DFT results

Within r2SCAN+D3(BJ), a two-dimensional crystal of Se2 V1 in P-6m2 (2 layers) is found to have a mean nearest-neighbor separation of 2.489 Å, a thickness t measured between outermost atomic centres of 9.519 Å and an avg. interlayer spacing of 6.354 Å.

Within r²SCAN, the Co1 Ga2 Zr1(001) surface in Cmcm (9.5 Å film) is found to have a mean nearest-neighbor separation of 2.481 Å, a geometric slab thickness excluding atomic radii of 8.781 Å and a minimum atomic pair distance r<sub>min</sub> of 2.400 Å.

Within r²SCAN, the Ca2 Y1 Zn3(110) surface in P4/mmm (10.1 Å film) is found to have a mean nearest-neighbor separation of 2.979 Å, a geometric slab thickness excluding atomic radii of 7.996 Å and a minimum atomic pair distance r<sub>min</sub> of 2.908 Å.

Within r²SCAN, the Ba3 Mn1 N3(0001) surface in P6<sub>3</sub>/m (13.6 Å film) is found to have a mean nearest-neighbor separation of 2.162 Å, a geometric slab thickness excluding atomic radii of 11.03 Å and a minimum atomic pair distance r<sub>min</sub> of 1.666 Å.

A sheet of TaMoS2Se2 in Pmc21 (4 layers) was studied in r2SCAN+D3(BJ), where its mean nearest-neighbor separation equals 2.462 Å, its thickness t measured between outermost atomic centres equals 22.44 Å and its avg. interlayer spacing equals 6.341 Å.

The (100) surface of SrLaSi4 in I-4m2 (6.6 Å film) was studied in r²SCAN, where its mean nearest-neighbor separation equals 2.579 Å, its geometric slab thickness excluding atomic radii equals 4.434 Å and its minimum atomic pair distance r<sub>min</sub> equals 2.309 Å.

Within r²SCAN, the Ni5 Pt1(110) surface in P4/mmm (3.6 Å film) is found to have a mean nearest-neighbor separation of 2.359 Å, a geometric slab thickness excluding atomic radii of 1.947 Å and a minimum atomic pair distance r<sub>min</sub> of 2.315 Å.

the tysonite-type BiF<sub>3</sub>(0001) surface (3.6 Å film) was studied in HSE, where its mean nearest-neighbor separation equals 2.219 Å, its geometric slab thickness excluding atomic radii equals 2.382 Å and its minimum atomic pair distance r<sub>min</sub> equals 2.131 Å.

the Cd1 S1 Te2 Zn2(100) surface in Imm2 (12.6 Å film) was studied in HSE, where its mean nearest-neighbor separation equals 2.515 Å, its geometric slab thickness excluding atomic radii equals 11.37 Å and its minimum atomic pair distance r<sub>min</sub> equals 2.293 Å.

the Ba4 Cl1 Sb1 Te2(100) surface in I4/mmm (10.3 Å film) was studied in HSE, where its mean nearest-neighbor separation equals 3.372 Å, its geometric slab thickness excluding atomic radii equals 7.108 Å and its minimum atomic pair distance r<sub>min</sub> equals 3.250 Å.

Within r²SCAN, the (110) surface of VTc in Pm-3m (8.5 Å film) is found to have a mean nearest-neighbor separation of 2.521 Å, a geometric slab thickness excluding atomic radii of 6.208 Å and a minimum atomic pair distance r<sub>min</sub> of 2.508 Å.

Within r²SCAN, the Ag1 Cu5 Zn4(110) surface in P4/mmm (8.3 Å film) (remark: doubtful: the cells may differ in a second way, such as a distortion that only some of them made, so their differences needn't come from the stated change) is found to have a mean nearest-neighbor separation of 2.519 Å, a geometric slab thickness excluding atomic radii of 7.077 Å and a minimum atomic pair distance r<sub>min</sub> of 2.457 Å.

the F6 K1 Rh1(11-20) surface in R-3 (3.7 Å film) was studied in r²SCAN, where its mean nearest-neighbor separation equals 1.967 Å, its geometric slab thickness excluding atomic radii equals 2.628 Å and its minimum atomic pair distance r<sub>min</sub> equals 1.857 Å.

The (11-20) surface of Ge4S2SeTe in R3m (9.8 Å film) was studied in HSE, where its mean nearest-neighbor separation equals 2.441 Å, its geometric slab thickness excluding atomic radii equals 8.323 Å and its minimum atomic pair distance r<sub>min</sub> equals 2.231 Å.

Within r²SCAN, the (110) surface of BaSrMgIn in F-43m (11.7 Å film) is found to have a mean nearest-neighbor separation of 3.322 Å, a geometric slab thickness excluding atomic radii of 10.40 Å and a minimum atomic pair distance r<sub>min</sub> of 3.119 Å.

the Hf5 Ru4 V1(110) surface in P4/mmm (6.8 Å film) was studied in r²SCAN, where its mean nearest-neighbor separation equals 2.736 Å, its geometric slab thickness excluding atomic radii equals 4.669 Å and its minimum atomic pair distance r<sub>min</sub> equals 2.672 Å.

the Ni2 Sc1 Zr1(110) surface in Fm-3m (8.9 Å film) was studied in r²SCAN, where its mean nearest-neighbor separation equals 2.563 Å, its geometric slab thickness excluding atomic radii equals 7.144 Å and its minimum atomic pair distance r<sub>min</sub> equals 2.543 Å.

The (11-20) surface of Co2PtNiCu4 in P3m1 (6.4 Å film) was studied in r²SCAN, where its mean nearest-neighbor separation equals 2.417 Å, its geometric slab thickness excluding atomic radii equals 5.502 Å and its minimum atomic pair distance r<sub>min</sub> equals 2.286 Å.

Within r²SCAN, the (10-10) surface of Ca2RhIn3 in P63/mmc (5.1 Å film) is found to have a mean nearest-neighbor separation of 2.979 Å, a geometric slab thickness excluding atomic radii of 3.804 Å and a minimum atomic pair distance r<sub>min</sub> of 2.802 Å.

the Au2 Ge2 Sr1(110) surface in P4/nmm (8.9 Å film) was studied in r²SCAN, where its mean nearest-neighbor separation equals 2.713 Å, its geometric slab thickness excluding atomic radii equals 7.285 Å and its minimum atomic pair distance r<sub>min</sub> equals 2.546 Å.

the Pt1 Si2 Zr1(001) surface in Cmcm (7.8 Å film) was studied in r²SCAN, where its mean nearest-neighbor separation equals 2.468 Å, its geometric slab thickness excluding atomic radii equals 6.080 Å and its minimum atomic pair distance r<sub>min</sub> equals 2.328 Å.

Within r²SCAN, the Ca1 In1 Mg1(100) surface in Pnma (7.7 Å film) is found to have a mean nearest-neighbor separation of 2.988 Å, a geometric slab thickness excluding atomic radii of 5.955 Å and a minimum atomic pair distance r<sub>min</sub> of 2.850 Å.

Within GGA-PBEsol, the Cr1 O4 U1(001) surface in P2<sub>1</sub>/c (8.0 Å film) is found to have a mean nearest-neighbor separation of 1.949 Å, a geometric slab thickness excluding atomic radii of 6.637 Å and a minimum atomic pair distance r<sub>min</sub> of 1.855 Å.

the Ba1 Ca4 Sr8(100) surface in I4/m (14.8 Å film) was studied in r²SCAN, where its mean nearest-neighbor separation equals 4.069 Å, its geometric slab thickness excluding atomic radii equals 14.34 Å and its minimum atomic pair distance r<sub>min</sub> equals 3.958 Å.